Simulation summary

AgMg2Sc (F-43m) was studied in r2SCAN, where its bulk elastic modulus equals 61 GPa.

Within r2SCAN, As2BaRhRu (I-4m2) is found to have a bulk elastic modulus of 87 GPa.